Calculations on the (10-10) surface of Li5Bi (R32) (9.1 Å film) with DFT (PBEsol) yield a density of states within about 0.2 eV of the Fermi energy of 0.357 states/eV per atom.